DFT results

r2SCAN meta-GGA run on cubic CmPt2 (Fd-3m, no. 227) finished: volume = 19.1 Å³/atom
HSE06 hybrid DFT run on tetragonal VPd7 (I4/mmm, no. 139), -1% strain applied along the [110] axis finished: volume = 14.5 Å³/atom